With DFT (PBEsol), we obtain for carbon replacing oxygen (CO) in monoclinic HfO2 (3-fold O site, q = +4, relaxed to an off-site C_i–V_O-like geometry) a d(C–Hf) for the 2nd closest Hf neighboring C or its starting site of 2.56 angstrom, a longitudinal force constant between C and the 2nd nearest of the Hf atoms neighboring it or its starting site of 1.5 eV/Å², a C–Hf distance for the 3rd nearest Hf atom among the neighbors of C and of its initial site of 2.65 angstrom, a stretching constant k(C–Hf) for the 3rd nearest Hf among atoms neighboring C or its starting site of 3.2 eV/Å², a distance r(C–O) to the 4th nearest O (counting atoms neighbouring C or its site before relaxation) of 2.79 angstrom and a stretching constant k(C–O) for the 4th nearest O among atoms neighboring C or its starting site of 0.8 eV/Å².